With r²SCAN with semicore states, we obtain for an O atom (bonded to 2 In and 1 Ga at 1.85 to 2.25 Å) in amorphous In-Ga-Zn-O (In:Ga:Zn = 3:2:1) (defect-free, quenched sample 8) (remark: such values missed their lab check; a learned potential made the glass) a C_Q(¹⁷O) of 5.05 MHz.